Zr6PdIn in Pm-3
functional: HSE12
density of states within about 0.2 eV of the Fermi level: 0.727 states/eV per atom
shear modulus (Hill average): 45.47 GPa
Young's modulus (Hill average): 120.1 GPa
elastic constant C11: 205.2 GPa
elastic constant C12: 64.30 GPa
elastic constant C44: 33.68 GPa

CoPdAgIn in Pmmm, +3% shear strain between [001] and [010]
functional: r²SCAN
density of states within about 0.2 eV of the Fermi level: 0.381 states/eV per atom
mean Fermi velocity: 6.030 10⁵ m/s
spin polarisation near the Fermi level: -6.91 %
largest spin moment on one atom: 1.925 μB
energy relative to the unstrained cell: 2.048 meV/atom
shear stress: 1.441 GPa

TiMoSiGe3 in C2, No. 5
functional: r2SCAN+SOC
density of states within about 0.2 eV of the Fermi level: 0.402 states/eV per atom

Ta3Rh5 in Cmmm, -1.6% biaxial strain in the (001) plane
functional: r²SCAN
density of states within about 0.2 eV of the Fermi level: 0.730 states/eV per atom
energy relative to the unstrained cell: 6.846 meV/atom
mean in-plane stress, positive in tension: -4.687 GPa

Al3NiCoRu in P4mm, No. 99, -1% biaxial strain in the (110) plane
functional: r²SCAN
density of states within about 0.2 eV of the Fermi level: 0.341 states/eV per atom
energy relative to the unstrained cell: 3.330 meV/atom
mean in-plane stress, positive in tension: -4.503 GPa

RePd2PtO6 in Cmmm
functional: GGA-PBEsol
density of states within about 0.2 eV of the Fermi level: 0.601 states/eV per atom

Ni5GeAl in P4/mmm, No. 123
functional: BLYP
density of states within about 0.2 eV of the Fermi level: 1.021 states/eV per atom

Sc2GeSe in P6_3/mmc, No. 194, on the lattice of Sc2GeTe
functional: WC
density of states within about 0.2 eV of the Fermi level: 0.207 states/eV per atom

InAuNi in Imma, No. 74
functional: WC
density of states within about 0.2 eV of the Fermi level: 0.467 states/eV per atom

InZnIrZr in F-43m, No. 216, +2% uniaxial strain along [110], other dimensions held
functional: MS-B86bl
density of states within about 0.2 eV of the Fermi level: 0.229 states/eV per atom
mean Fermi velocity: 2.740 10⁵ m/s
energy relative to the unstrained cell: 4.986 meV/atom
uniaxial stress, positive in tension: 4.604 GPa

Cu2WTi3 in P4/mmm, No. 123
functional: r²SCAN
density of states within about 0.2 eV of the Fermi level: 1.159 states/eV per atom
Drude plasma energy (mean over directions): 4.277 eV
Drude plasma energy (in the basal plane): 4.549 eV
Drude plasma energy (along c): 3.674 eV
resistivity times mean free path, ρλ (mean over directions): 8.713 10⁻¹⁶ Ω m²
resistivity times mean free path, ρλ (in the basal plane): 7.510 10⁻¹⁶ Ω m²

PdAu2In2 in P-3m1, No. 164
functional: LDA
density of states within about 0.2 eV of the Fermi level: 0.376 states/eV per atom

Y4Sb2S3 in P-3m1, No. 164
functional: HSE06+D3(BJ)
density of states within about 0.2 eV of the Fermi level: 0.083 states/eV per atom
shear modulus (Hill average): 22.26 GPa
Young's modulus (Hill average): 57.79 GPa
elastic constant C11: 101.7 GPa
elastic constant C12: 31.14 GPa
elastic constant C13: 28.67 GPa

Sc4Au3Al in R-3m, at 3 GPa
functional: vdW-DF3-opt2
density of states within about 0.2 eV of the Fermi level: 0.744 states/eV per atom

PtErP in F-43m, No. 216
functional: PBEsol+SOC
density of states within about 0.2 eV of the Fermi level: 2.228 states/eV per atom
largest spin moment on one atom: 2.543 μB
largest orbital moment on one atom, in size: 3.289 μB

SnInAu in P2/m, No. 10
functional: BEEF-vdW
density of states within about 0.2 eV of the Fermi level: 0.410 states/eV per atom

Ge3S3Se2Te in P3m1, No. 156, on the lattice of Hf3S3Se2Te
functional: HSE
density of states within about 0.2 eV of the Fermi level: 0.276 states/eV per atom

AlCuNiZr in F-43m, No. 216
functional: LDA
density of states within about 0.2 eV of the Fermi level: 0.451 states/eV per atom
mean Fermi velocity: 3.802 10⁵ m/s

NiF3 in R-3c, No. 167, on the lattice of PdF3
functional: TPSS
density of states within about 0.2 eV of the Fermi level: 0.185 states/eV per atom
largest spin moment on one atom: 0.903 μB

AlZn2Ti3 in P4/mmm, No. 123
functional: GGA-PBEsol
density of states within about 0.2 eV of the Fermi level: 0.985 states/eV per atom
shear modulus (Hill average): 55.98 GPa
Young's modulus (Hill average): 145.6 GPa
elastic constant C11: 152.1 GPa
elastic constant C12: 106.4 GPa
elastic constant C13: 102.3 GPa

NbTa2Si in Ama2, No. 40, +1% biaxial strain in the (010) plane, other dimensions held
functional: r²SCAN
density of states within about 0.2 eV of the Fermi level: 1.014 states/eV per atom
energy relative to the unstrained cell: 4.268 meV/atom
mean in-plane stress, positive in tension: 4.230 GPa

NaZnAs in P-6m2
functional: WC
density of states within about 0.2 eV of the Fermi level: 0.025 states/eV per atom

GaAgSrN in P4/nmm, No. 129
functional: SCAN
density of states within about 0.2 eV of the Fermi level: 0.250 states/eV per atom

AlHg4 in Immm, No. 71
functional: HSE
density of states within about 0.2 eV of the Fermi level: 0.292 states/eV per atom